Crystal  Symmetry  Theory  Remark  ΔE_mix vs. I4mm SrMg2InSn and I4mm SrCd2InSn [meV/atom]
Cd1 In1 Mg1 Sn1 Sr1  C2, no. 5  LDA  doubtful: it includes the strain energy of another functional's geometry  -15.70